First-principles data

- rutile TiO2 with 1 In for Ti and 1 F for O in 16 formula units, lowest arrangement found, stress-free, space group Cm, the ideal rutile cell's axes a ≤ b: LDA (remark: the same calculation in PBEsol on the r2SCAN+rVV10 structure missed its lab check) high-frequency dielectric constant along a 6.97, bb component of the electronic dielectric tensor 6.97, electronic (ion-clamped) permittivity along c 8.26
- rock-salt CaO with 8 Sr for Ca in 16 formula units, one quasi-random cell, stress-free, space group P1, pseudocubic axes a ≤ b ≤ c: LDA (remark: the same calculation in PBEsol on the r2SCAN+rVV10 structure missed its lab check) high-frequency dielectric constant along a 3.89, bb component of the electronic dielectric tensor 3.89, electronic (ion-clamped) permittivity along c 3.89
- dysprosium- and tantalum-doped TiO$_2$ anatase (1 Dy and 1 Ta in place of titanium in 16 formula units), most stable of the configurations tested, unstressed, P1 space group, axes in the ideal anatase setting with a ≤ b: LDA (remark: the same calculation in PBEsol on the r2SCAN+rVV10 structure missed its lab check) high-frequency dielectric constant along a 6.52, bb component of the electronic dielectric tensor 6.46, electronic (ion-clamped) permittivity along c 5.90
- perovskite CaTiO$_3$ with 1 substitutional W_Ti and 1 V_Ca in 8 formula units, stress-free P1 cell, most stable ordering found, pseudocubic frame with a ≤ b ≤ c: PBEsol (remark: the same calculation in PBEsol on the r2SCAN+rVV10 structure missed its lab check) high-frequency dielectric constant along a 6.19, bb component of the electronic dielectric tensor 6.08, electronic (ion-clamped) permittivity along c 6.17